1. La8O5N3 [R-3m]: DFT (r2SCAN) reflectance at a wavelength of 450 nm 6 %, reflectance at a wavelength of 550 nm 35 %, reflectance at a wavelength of 633 nm 83 %, reflectance at a wavelength of 650 nm 87 %
2. Pd5Bi [C2/m]: DFT (r2SCAN) reflectance at a wavelength of 450 nm 59 %, reflectance at a wavelength of 550 nm 62 %, reflectance at a wavelength of 633 nm 64 %, reflectance at a wavelength of 650 nm 64 %